Q: What does PBEsol+DMFT give for In substituting for Pb in Ti6Pb2O (P-3m1) (1 in 6)?
A: The largest local d moment surviving at long times in the paramagnet is 0.307 μ_B and the maximum instantaneous local moment of a d shell is 1.676 μ_B.

Q: What does PBEsol+DMFT give for a neutral Cr-site vacancy (V_Cr) in W3Cr2N5 (P-6m2) (40-atom cell) (remark: doubtful: the result may owe much to the strain of another method's geometry)?
A: The largest local d moment surviving at long times in the paramagnet is 2.520 μ_B and the maximum instantaneous local moment of a d shell is 2.941 μ_B.

Task: estimate the PBEsol+DMFT result for V3Mn4Si (R-3m).
Answer: largest local d moment surviving at long times in the paramagnet 0.304 μ_B and maximum instantaneous local moment of a d shell 1.897 μ_B

Q: What does PBEsol+DMFT give for vanadium replacing Nb (site 1 of 2) in Nb2WMoSe8 (P3m1) (1 in 8)?
A: The largest local d moment surviving at long times in the paramagnet is 1.024 μ_B and the maximum instantaneous local moment of a d shell is 2.024 μ_B.

Q: What does PBEsol+DMFT give for Rh substituting for Hf in AlB2-type HfB2 (P6/mmm) (1 in 8)?
A: The largest local d moment surviving at long times in the paramagnet is 0.125 μ_B and the maximum instantaneous local moment of a d shell is 1.323 μ_B.

Q: What does PBEsol+DMFT give for Li replacing Pt (Li_Pt) in L10 CoPt (P4/mmm) (1 in 16)?
A: The largest local d moment surviving at long times in the paramagnet is 1.450 μ_B and the maximum instantaneous local moment of a d shell is 1.855 μ_B.

Q: What does PBEsol+DMFT give for neutral Re on the Mo site (Re_Mo) in Mo2VReTe8 (Imm2) (24-atom cell)?
A: The largest local d moment surviving at long times in the paramagnet is 0.229 μ_B and the maximum instantaneous local moment of a d shell is 1.942 μ_B.

Task: estimate the PBEsol+DMFT result for Sn replacing Pt (Sn_Pt) in antiperovskite Cr3PtN (25% Sn) (remark: not the ground state).
Answer: largest local d moment surviving at long times in the paramagnet 0.623 μ_B and maximum instantaneous local moment of a d shell 2.137 μ_B

Q: What does PBEsol+DMFT give for Mn6Fe2Co (Immm)?
A: The largest local d moment surviving at long times in the paramagnet is 1.493 μ_B and the maximum instantaneous local moment of a d shell is 2.405 μ_B.

Q: What does PBEsol+DMFT give for the (1 0 0) surface plane of Ni3Cu4 (C2/m) (10.8 Å film)?
A: The largest local d moment surviving at long times in the paramagnet is 0.716 μ_B, the maximum instantaneous local moment of a d shell is 1.015 μ_B and the m*/m_band is 3.414.

Task: estimate the PBEsol+DMFT result for ScCu2O4 (I4_1/a).
Answer: largest local d moment surviving at long times in the paramagnet 0.331 μ_B and maximum instantaneous local moment of a d shell 0.861 μ_B

Task: estimate the PBEsol+DMFT result for LaCr4Se8 (R-3m).
Answer: largest local d moment surviving at long times in the paramagnet 3.097 μ_B and maximum instantaneous local moment of a d shell 3.340 μ_B